Within r2SCAN meta-GGA, Ga$_{3}$Pd$_{2}$Ca$_{3}$Ge(10$\bar{1}$0) (No. 189) (t$_{film}$ = 6.3 Å) is found to have a density of electronic states g(E) within roughly 0.2 eV on either side of the Fermi level of 0.333 states/eV per atom.
PdPt$_{2}$Ge$_{4}$(11$\bar{2}$0) (No. 166) (t$_{film}$ = 4.0 Å) was studied in DFT (PBEsol), where its density of electronic states g(E) within roughly 0.2 eV on either side of the Fermi level equals 0.607 states/eV per atom.
NiIr$_{2}$(0 0 1) (No. 62) (t$_{film}$ = 15.8 Å) was studied in DFT-LDA, where its density of electronic states g(E) within roughly 0.2 eV on either side of the Fermi level equals 1.543 states/eV per atom.
Within HSE06 hybrid DFT, MnSc$_{2}$Ge$_{2}$(1 0 0) (No. 127) (t$_{film}$ = 6.5 Å) (remark: not the ground state) is found to have a density of electronic states g(E) within roughly 0.2 eV on either side of the Fermi level of 0.357 states/eV per atom and a maximum spin magnetic moment on a single atom of 4.448 Bohr magnetons.
The (100) surface of YPd3Au4 (Immm) (5.9 Å film) was studied in r2SCAN meta-GGA, where its density of electronic states g(E) within roughly 0.2 eV on either side of the Fermi level equals 0.427 states/eV per atom.
Au$_{4}$PtSc$_{5}$(1 1 0) (No. 123) (t$_{film}$ = 4.7 Å) was studied in DFT (PBEsol) (remark: doubtful), where its density of electronic states g(E) within roughly 0.2 eV on either side of the Fermi level equals 0.956 states/eV per atom.
Within r2SCAN meta-GGA, the (100) surface of HfZrZn4 (Immm) (4.3 Å film) is found to have a density of electronic states g(E) within roughly 0.2 eV on either side of the Fermi level of 1.228 states/eV per atom.
Sn$_{3}$RuLa(1 0 0) (No. 107) (t$_{film}$ = 9.5 Å) was studied in DFT (PBEsol) (remark: doubtful), where its density of electronic states g(E) within roughly 0.2 eV on either side of the Fermi level equals 0.600 states/eV per atom.
Within MS-B86bl, the (10-10) surface of PtB (P-3m1) (8.0 Å film) is found to have a density of electronic states g(E) within roughly 0.2 eV on either side of the Fermi level of 0.323 states/eV per atom.
In$_{3}$Zn$_{2}$(1 0 0) (No. 127) (t$_{film}$ = 3.6 Å) was studied in vdW-DF3-opt2 (remark: doubtful), where its density of electronic states g(E) within roughly 0.2 eV on either side of the Fermi level equals 0.687 states/eV per atom.
Within mBEEF, ZrScTe(1 0 1) (No. 129) (t$_{film}$ = 10.9 Å) is found to have a density of electronic states g(E) within roughly 0.2 eV on either side of the Fermi level of 1.081 states/eV per atom.
Within DFT (PBEsol), Ni$_{2}$CoV$_{3}$(1 1 0) (No. 123) (t$_{film}$ = 5.3 Å) is found to have a density of electronic states g(E) within roughly 0.2 eV on either side of the Fermi level of 1.299 states/eV per atom.
Within DFT (PBEsol), SnPt$_{5}$(1 0 0) (No. 12) (t$_{film}$ = 8.3 Å) is found to have a density of electronic states g(E) within roughly 0.2 eV on either side of the Fermi level of 1.036 states/eV per atom.
CuCoLa$_{2}$O$_{6}$(11$\bar{2}$0) (No. 148) (t$_{film}$ = 10.9 Å) was studied in DFT (PBEsol) (remark: doubtful: the cell isn't fully relaxed), where its density of electronic states g(E) within roughly 0.2 eV on either side of the Fermi level equals 0.639 states/eV per atom, its spin polarization ratio near the Fermi energy equals -70.45 % and its maximum spin magnetic moment on a single atom equals 1.563 Bohr magnetons.
Within DFT (PBEsol), MoLuRa$_{2}$O$_{6}$(1 1 0) (No. 225) (t$_{film}$ = 5.9 Å) is found to have a density of electronic states g(E) within roughly 0.2 eV on either side of the Fermi level of 0.542 states/eV per atom.
Within r2SCAN meta-GGA, Mo$_{4}$W$_{3}$Ta(0 1 0) (No. 71) (t$_{film}$ = 11.2 Å) is found to have a density of electronic states g(E) within roughly 0.2 eV on either side of the Fermi level of 0.608 states/eV per atom.
Y3NiAl3Ge2 (P-62m) was studied in vdW-DF, where its density of electronic states g(E) within roughly 0.2 eV on either side of the Fermi level equals 0.511 states/eV per atom.
CuWTi$_{2}$(1 1 0) (No. 123) (t$_{film}$ = 8.9 Å) was studied in HSE06 hybrid DFT, where its density of electronic states g(E) within roughly 0.2 eV on either side of the Fermi level equals 0.669 states/eV per atom.
ScYTe(1 0 0) (No. 129) (t$_{film}$ = 8.4 Å) was studied in DFT (PBEsol), where its density of electronic states g(E) within roughly 0.2 eV on either side of the Fermi level equals 1.032 states/eV per atom.
YPt2Sn (P63/mmc) was studied in r2SCAN meta-GGA, where its density of electronic states g(E) within roughly 0.2 eV on either side of the Fermi level equals 0.414 states/eV per atom.
Pt$_{5}$Ti(1 0 0) (No. 65) (t$_{film}$ = 7.7 Å) was studied in r²SCAN+SOC, where its density of electronic states g(E) within roughly 0.2 eV on either side of the Fermi level equals 0.826 states/eV per atom.
Fe$_{2}$CuS$_{3}$(0 1 0) (No. 62) (t$_{film}$ = 9.6 Å) was studied in DFT-LDA, where its density of electronic states g(E) within roughly 0.2 eV on either side of the Fermi level equals 0.769 states/eV per atom.
Within r2SCAN meta-GGA, AlNb$_{4}$B(1 0 1) (No. 124) (t$_{film}$ = 7.7 Å) is found to have a density of electronic states g(E) within roughly 0.2 eV on either side of the Fermi level of 0.706 states/eV per atom.
A (10$\bar{1}$0) surface slab of Ga$_{2}$Pd$_{2}$ScLa (with a thickness of about 12 Å) was studied in DFT (PBEsol), where its density of electronic states g(E) within roughly 0.2 eV on either side of the Fermi level equals 0.808 states/eV per atom.